underdense amorphous InGaZnO4 of density 5.53 g/cm³, Zn atom (neighbours O at 1.90 and 1.96 Å; H at 1.55 Å; nearest metal Zn at 2.98 Å; 1.55 Å from the defect) at an O vacancy holding two H (charge 0; as two H on metals; the missing O was bonded to 3 In and 1 Ga; nearest metals Ga at 1.9 Å, In at 2.3 Å, In at 2.4 Å, In at 2.8 Å and In at 3.6 Å) | HSE06 on r2SCAN geometries (remark: such values missed their lab check; a learned potential made the glass; includes a lasting rearrangement of the glass) | ⁶⁷Zn quadrupolar coupling constant C_Q 47.6 MHz | asymmetry parameter η of the electric field gradient tensor 0.80